(010) surface of YF3, top Y atom (originally bonded to 8 F) carrying 2 Me2amd (the surface has 2 F fewer; Me2amd = N,N'-dimethylacetamidinate), surface unit cell of 1.66 nm²; r2SCAN+rVV10 (remark: a state may be metastable); Bader charge of the Y atom 2.35 e; total ligand charge from Bader analysis -1.32 e; outward displacement of the Y atom 0.04 Å; shortest Y–surface bond length 2.25 Å; number of unbroken bonds between the Y atom and the surface 6
bixbyite-structure Y2O3(111) fluorinated to 3.1 F per nm², top Y atom (originally bonded to 3 O and 3 F) carrying 3 acac (the surface has 3 F fewer), surface unit cell of 1.94 nm²; r2SCAN+rVV10 (remark: a state may be metastable); Bader charge of the Y atom 2.19 e; total ligand charge from Bader analysis -2.51 e; outward displacement of the Y atom 0.13 Å; shortest Y–surface bond length 2.14 Å; number of unbroken bonds between the Y atom and the surface 3